DFT results

- AgInS2 (P3m1): PBEsol (remark: doubtful) mean Fermi speed 2.655 10⁵ m/s
- AuNiIn2 (P3m1): LDA (remark: doubtful) mean Fermi speed 5.410 10⁵ m/s